DFT results

| formula | case | functional | remark | quadrupole coupling C_Q of ¹⁷O [MHz] |
|---|---|---|---|---|
| non-crystalline InGaZnO<sub>4</sub> | O atom (bonded to 3 Ga; 3.66 Å from the defect) at an O vacancy holding one H (charge +1; as H on metal; the missing O was bonded to 1 In, 2 Ga and 1 Zn; nearest metals Ga at 1.8 Å, Zn at 2.1 Å, In at 2.3 Å, Ga at 2.3 Å and Ga at 3.4 Å) | LAK on r2SCAN geometries | such values missed their lab check; a learned potential made the glass | 4.57 |